F occupying the oxygen site in amorphous 1:1:4 In-Ga-Zn oxide, O site originally coordinated by three Zn at 1.87, 1.92 and 1.93 Å and one In at 2.24 Å / DD-PBE0 (remark: a learned potential made the glass; not checked against measurements; one site in one model) / ΔE_rxn of O vacancy filling (½F2 reference, charge 0 → +1, EF = EC, negative when favored) -3.35 eV / ΔE_rxn of O vacancy filling (½F2 reference, charge +2 → +1, EF = EC, negative when favored) -5.10 eV
displacement of 4 H2O from [Pb(H2O)6]²⁺(aq) by C2O4²⁻(aq) to form [Pb(C2O4)(H2O)2](aq), ligand, in any protonation state: oxalate / ωB97M-V/SMD//B3LYP-D4 with no outer waters (remark: this method missed its lab check; the method's mean absolute error on like measurements is 8.1 log units) / lg K for complex formation at 25 °C 16.0 / standard Gibbs energy of reaction (ΔrG°) at 25 °C -91.4 kJ mol⁻¹
ScGe (Cmcm), axes c < a < b / RPBE + Boltzmann transport with electron-phonon scattering (remark: the same calculation in r2SCAN missed its lab check on Hall coefficients for a constant mean free path; so anisotropic that a polycrystal's value can lie far from the mean) / ordinary RH (B ∥ a, B → 0, 295 K) -0.696 ×10⁻¹⁰ m³/C / weak-field ordinary Hall coefficient at 295 K with the magnetic field along the b axis 4.40 ×10⁻¹⁰ m³/C / RH (ordinary, B → 0, B ∥ c, T = 295 K, negative if electron-like) 12.0 ×10⁻¹⁰ m³/C / directionally averaged low-field Hall coefficient R0 at T = 295 K 5.25 ×10⁻¹⁰ m³/C / μ_Hall (295 K, e-ph scattering only, from direction-averaged quantities) 22 cm²/Vs
amorphous indium gallium zinc oxide with an atomic ratio of In:Ga:Zn = 2:2:1, hydroxyl's H at interstitial H (charge +1) / LAK on r2SCAN geometries (remark: such values missed their lab check, which had only other elements; a learned potential made the glass; some sites include a lasting rearrangement of the glass) / mean magnitude of the ²H quadrupolar coupling constant C_Q over the 3 sites whose O is bonded to 2 In and 1 Ga 0.256 MHz / mean magnitude of the ²H quadrupolar coupling constant C_Q over the 4 sites whose O is bonded to 2 In and 1 Zn 0.239 MHz / size of the quadrupole coupling C_Q of ²H (mean over the 3 sites where its O is bonded to 3 In) 0.215 MHz / mean magnitude of the ²H quadrupolar coupling constant C_Q over the 5 sites whose O is bonded to 1 In and 1 Ga 0.176 MHz / size of the quadrupole coupling C_Q of ²H (mean over the 4 sites where its O is bonded to 1 In, 1 Ga and 1 Zn) 0.264 MHz / mean magnitude of the ²H quadrupolar coupling constant C_Q over the 3 sites whose O is bonded to 1 In and 1 Zn 0.248 MHz
wurtzite GaN, Au_{Ga} center, defect charge +1, spin magnetic moment 3 μB / DFT (PBEsol) (remark: from a small supercell, whose images affect the defect strongly) / Au self-force constant along the softest principal axis 8.9 eV/Å² / intermediate principal on-site spring constant k_mid of gold 8.9 eV/Å² / largest eigenvalue of the on-site force-constant matrix of Au 9.8 eV/Å²
gaseous GeH(NH2)3, name: triaminogermane / ωB97M-V without VV10//ωB97X-D3(BJ) (remark: not checked against measurements) / orientationally averaged static electronic polarizability 8.79 Å3
amorphous Al2O3 with 7.2×10¹⁴ OH/cm², reaction [C2H3O2]* + WF6 → F* + [C2H3O2]WF5* at a full inhibitor layer of acetic acid (bound by AcOH + OH* → C2H3O2* + H2O; 5.4 per nm²), less one molecule per cell,, 1.11 nm² surface unit cell, gas-phase pressure of 10 Pa / transition-state theory on ωB97M-V//r2SCAN+rVV10 (remark: not checked against measurements; one patch of a glass that a learned potential made; the reference layer relaxed to a lower form; the slab has a lower form; with estimated vibrations) / log10(k/s⁻¹) from the adsorbed state at 400 °C 5.7
the reaction Mo(acac)* + O* → Mo* + CH3C(O)2CHC(CH3)O* on Mo(321), acac: acetylacetonate / RPBE//rev-vdW-DF2 (remark: the barrier may be too low, as DFT didn't follow the whole path) / transition-state energy relative to the separately adsorbed reactants 2.64 eV
monoclinic Ga2O3, As_{O} center, O site, CN = 4 (Ga), d_avg = 2.01 Å, M = 0 μB (q = +5), 1 μB (q = +4) / DFT (r2SCAN) (remark: it has rearranged away from the named sites; the same atoms are lower as another defect; one charge is never the lowest (negative U); an unsure charge correction) / ΔQ (+5/+4) 3.89 amu^½ Å / max. atomic displacement, +5/+4 0.26 angstrom
glassy InGaZnO4, O atom (bonded to 3 In; 2.87 Å from the defect) at interstitial H (charge -1; as H on metal; nearest metals Ga at 1.7 Å, Zn at 1.8 Å, Ga at 2.9 Å, Zn at 2.9 Å and Ga at 3.2 Å) / LAK on r2SCAN geometries (remark: such values missed their lab check; a learned potential made the glass; usually not the lowest form at this charge) / ¹⁷O quadrupolar coupling constant C_Q 4.47 MHz
O vacancy near the interface of Al2O3 on cation-terminated In0.5Ga0.5As(001), 0.1 Å into the In0.5Ga0.5As from interface 1, the upper cation-terminated (001) face of In0.5Ga0.5As against Al2O3, total charge +2, reaction: H in the O vacancy + H on a nearby anion → the vacancy + H2 / r2SCAN + harmonic transition-state theory (remark: one path at one site in one model; only H's modes are counted, with one too many at the saddle; no tunnelling; not checked against measurements) / forward kinetic isotope effect, kH/kD, at 125 °C 2.1 / forward kinetic isotope effect, kH/kD, at 400 °C 1.5
gaseous CoCp(CO), name: carbonyl(cyclopentadienyl)cobalt / ωB97M-V//ωB97X-D3(BJ) / multiplicity of the most stable spin state 3
In–As bond cleavage in In(OH)2(H2O)-AsH2 (a cluster model of InAs) by OH⁻ in aqueous solution, 1 M etchant, +3 explicit H2O, hydrolytic cleavage / DLPNO-CCSD(T)/CBS//B3LYP-D4 plus ωB97M-V/SMD solvation (remark: this method missed its lab check; includes the metal's uptake of water; the metal may hold too few waters) / relative Gibbs energy of the pre-reactive complex (25 °C, separated reactants as zero) -36.9 kJ mol⁻¹ / Gibbs energy of the intermediate relative to the separated reactants (with the bond broken and no new group other than water on the metal, 25 °C) 64.2 kJ/mol / ΔG‡(TS2, H transfer) measured from the separated reactants at 25 °C 76.7 kJ mol⁻¹ / Gibbs free energy of the product complex relative to the separated reactants at 25 °C 7.1 kJ mol⁻¹
o-HfO2 (Pca21), Y_{Hf} center, ground-state structure at each charge state q / hybrid DFT (HSE06) (remark: not checked against measurements) / lowest principal elastic dipole moment at charge -1 and EF = Ev (positive sign: defect expands the lattice) 6.9 eV / median eigenvalue of Pij for q = -1 and EF = Ev (positive = lattice expansion) 10.0 eV / highest principal component of the elastic dipole tensor, P_max (charge state -1, Fermi level at the valence band maximum, positive for expansion of the host) 13.4 eV
adsorbate-free Ru (0001) facet, C atom (in C6H13S; bonded to 2 H, C and S) of reacted HexSH (split into C6H13S (on Ru) and H (on Ru)), at a coverage of 0.99/nm² / r2SCAN on r2SCAN+rVV10 geometries (remark: other products may be lower) / ground-state Bader charge of C -0.11 e / net Bader charge of the core-ionized carbon atom, core-hole charge included -1.06 e / core-hole-induced increase in the adsorbate's Bader electron count (overestimates CT) 0.72
free pair of neutral oxygen atoms, energies in the center-of-mass system, collision at zero impact parameter, lowest state found / scalar-relativistic MP2 (remark: not checked against measurements; the basis may hold a barely bound electron too tightly) / distance of closest approach r0 at E = 30 eV 0.724 angstrom